DFT results

crystal	space group	case	theory	remark	result
Cs12Pb11GeBr24Cl12	P1	-	DFT-r2SCAN	-	D_calc 4.66 g/cc; ΔE vs. competing phases 14 meV/atom; E_coh 3.07 eV atom⁻¹
CsAgO	I4/mmm, No. 139	-	DFT-r2SCAN	-	net magnetization 0.00 μ_B/atom
BaCa2Cl6	P-31m, No. 162	-	r2SCAN+rVV10	-	shear modulus μ 9 GPa; E-modulus 25 GPa
CdZn3O4	P3m1	-	DFT-r2SCAN	-	D_calc 6.04 g/cc; ΔE vs. competing phases 56 meV/atom; E_coh 3.59 eV atom⁻¹
SrIn2Se2S2	Fddd, No. 70	-	r2SCAN+rVV10	-	D_calc 4.69 g/cc; ΔE vs. competing phases -6 meV/atom; E_coh 3.93 eV atom⁻¹
Th2Cu	I4/mcm, No. 140	-	r2SCAN+rVV10	-	shear modulus μ 33 GPa; E-modulus 86 GPa
Ba4YCuW2O12	P4/mmm, No. 123	-	DFT-r2SCAN	-	incompressibility 130 GPa
AgGaTeS(110) surface	Cc, No. 9	-	r2SCAN+rVV10	-	specific surface energy 0.46 J m-2
Ag2MgSiTe4	I-4, No. 82	face: (1 0 2)	a search for surface states (r2SCAN+rVV10)	-	calculated surface band gap 0.84 eV
Mn3Ni(111) surface	P-4m2, No. 115	slab: large	DFT-r2SCAN	-	Ead of H using r²SCAN -0.68 eV; Ead of N using r²SCAN -0.99 eV; difference in adsorption energies (H minus N) at the r²SCAN level 0.31 eV
ThIrSi3	I4mm, No. 107	-	DFT-r2SCAN	-	volume per atom 17.7 A^3/atom
Cs7RbMg4(SeO4)8·24H2O	P1, No. 1	-	DFT-r2SCAN	-	net magnetization 0.00 μ_B/atom
Ca7AlIr16O48	Cm, No. 8	-	DFT-r2SCAN	-	calculated electronic band gap 0.35 eV
Mg2HgCdSe4	I-42m, No. 121	-	r2SCAN+rVV10	-	formation enthalpy -0.96 eV atom⁻¹
trirutile Cr2WO6(110) surface	-	atoms: relaxed in HSE06, against: GaAs	HSE06, as a correction to r2SCAN	-	ionization energy (HSE06) 7.95 eV; HSE06 electron affinity 5.13 eV
Cu32Hg15SnO64	I-4, No. 82	-	r2SCAN+U	the magnetic order is undecided	net magnetization 0.01 μ_B/atom